First-principles data

- Mn2YGeSi (I4mm), (1 0 0) surface, film thickness 7.7 Å: LDA total magnetic moment per atom 0.75 Bohr magnetons per atom